At the PBEsol level, LaInAlGe2 (space group P3m1, trigonal) shows a density of electronic states g(E) within roughly 0.2 eV on either side of the Fermi level of 0.385 states/eV per atom.

According to r²SCAN+rVV10, Ba2Cu3AgO4 (space group C2/m, monoclinic) (+2% strain along the [010] axis, no transverse cell relaxation) has a theoretical bandgap energy of 1.82 eV.

According to LDA, BaRhAsO6 (space group P312, trigonal) (remark: doubtful: the cell isn't fully relaxed) has a net magnetic moment μ of 0.22 μB/atom.

At the r²SCAN+rVV10 level, PbSnS2 (space group P63mc) (remark: without LO-TO splitting) shows a highest Γ-point phonon frequency of 305 cm-1.

According to PBEsol, LiIn2SbTe2 (space group I-4m2, tetragonal) (biaxially strained by +1.5% in the (110) plane) has a strain energy per atom of 1.631 meV/atom and an average in-plane normal stress (+ tensile, − compressive) of 0.518 GPa.

According to r2SCAN, ScFeGa5 (space group P4/mmm, tetragonal) has a volume of 15.9 Å3/atom.

At the r2SCAN level, Au2ZrAl (space group P4/mmm, tetragonal) (lattice fixed to that of Au2AgAl) shows an isotropically averaged Drude plasma energy of 6.609 eV, an intraband plasma energy for polarisation parallel to the basal plane of 7.321 eV, a Drude plasma energy ħω_p along the c axis of 4.885 eV, a ρ × λ (directional average) of 8.482 10⁻¹⁶ Ω m², an in-plane ρ0 × λ (⊥ c) of 6.876 10⁻¹⁶ Ω m² and a ρ × λ parallel to the c axis of 15.92 10⁻¹⁶ Ω m².

At the r2SCAN level, Cs4HgP2 (space group R-3m) shows a conduction-band effective mass of 0.32 m_0.

At the LDA level, VPb2I6 (space group C2/m, monoclinic) shows a net magnetic moment μ of 0.33 μB/atom.

According to r²SCAN+D3(BJ)-ATM, ordered In2.5Ga0.5S4 (space group I-4, tetragonal) (uniaxially strained by -2% along [110]) has a density of electronic states g(E) within roughly 0.4 eV on either side of the Fermi level of 0.205 states/eV per atom, a strain energy per atom of -0.825 meV/atom and a uniaxial stress (+ tensile, − compressive) of 0.025 GPa.

At the r2SCAN level, Co2AlSi (space group Fm-3m, cubic) shows a lowest optical phonon frequency at Γ (imaginary shown as negative) of 252.3 cm-1.

At the r2SCAN level, Ca3Ga3Ge2SbO14 (space group P321) (remark: doubtful) shows a hole effective mass (harmonic mean over directions) of 4.443 m_0.

At the HISS level, MgScGa2 (space group P4/mmm, tetragonal) shows a volume of 17.9 Å3/atom.

According to PBEsol, SrHgIn2Ge (space group I4mm, tetragonal) (biaxially strained by -0.8% in the (110) plane) has a volume of 25.8 Å3/atom.

At the PET-OMat-S (machine-learned potential) level, Mg2CoCu3 (space group R-3m, rhombohedral) shows a K0 of 98 GPa.

At the TM level, ScTe (space group P6_3/mmc, hexagonal) ((0001) biaxial strain, ε∥ = +1.6%, ε⊥ = 0) shows a density of electronic states g(E) within roughly 0.2 eV on either side of the Fermi level of 0.570 states/eV per atom, a strain energy per atom of 5.116 meV/atom and an average in-plane normal stress (+ tensile, − compressive) of 2.243 GPa.